First-principles data

Formula; Symmetry; Case; Functional; Remark; Highest zone-center phonon frequency [cm-1]
TiRhCu; C2/c; +1.5% biaxial strain in the (010) plane; r2SCAN meta-GGA; without LO-TO splitting; 271